DFT results

Compound, Space group, Case, Method, Electron work function [eV]
(110) tetragonal Ti-Pd compound TiPd surface, P4/mmm, 9.9 Å film, r2SCAN+rVV10, 4.22
zirconium aluminum silicide (Zr2AlSi2), -, "film, in (100) orientation,, about 8 Å thick (on the ordered crystal's own axes)", r2SCAN, 4.20
Y-Cu-Zn compound Y3Cu2Zn4, -, "film, in (001) orientation,, about 8 Å thick (on the ordered crystal's own axes)", PBEsol, 3.64
(001) orthorhombic Sc-Ti compound ScTi3 surface, Pmmn, 10.4 Å film, GAM, 3.26
(100) tetragonal In2GaTe2Se surface, I4mm, 4.2 Å film, PBEsol, 4.80
(110) cubic W-Ru-Al compound WRu2Al surface, Fm-3m, 6.4 Å film, PBEsol, 4.82
Au-Cu-Zn compound AuCu2Zn, -, "film, in (110) orientation,, about 9 Å thick ({101} on the underlying tetragonal axes), with Ag for the outermost Au", HSEsol, 4.68
Mg-Rh-Cu-In compound Mg3RhCu2In3, -, "film, in (10-10) orientation,, about 13 Å thick (on the ordered crystal's own axes), with Cd for the outermost In", PBEsol, 4.06